Calculated properties

Compound, Space group, System, Functional, Remark, Result
Cd4Se3S, "Pmn21, No. 31", H_{i} defect, a hydrogen-like model (on r2SCAN's band mass), a hydrogen-like estimate, "donor level below the CBM 0.02 eV; min(E_T − E_V, E_C − E_T) for the deepest defect level 0.02 eV"
LaNi2SbAs, "P4/nmm, No. 129", "(112) surface plane, spin polarization neglected", r²SCAN, -, surface energy γ 1.1 J m⁻²
Ca7Ag16InTe16, "P-3m1, No. 164", -, HSEsol, -, magnetic moment 0.0 Bohr magnetons per atom
RbCdGeAs2, P-1, -, r2SCAN+rVV10, -, elongation of the equilibrium crystal shape 1.37; flatness of the equilibrium crystal habit 1.2; largest {hkl} Wulff area fraction 25 %; weighted surface energy of the Wulff shape 0.47 J m⁻²; formation energy at a particle size of 5 nm -0.295 eV/atom; sphericity of the Wulff shape 0.90